compound  space group  theory  D_calc [g/cm3]  energy relative to competing phases [meV atom⁻¹]  crystal binding energy relative to isolated atoms [eV/atom]  N(EF) [per eV per atom]
Co₄TiHfSi₂  P4/mmm  DFT-r2SCAN  8.73  43  5.53  0.18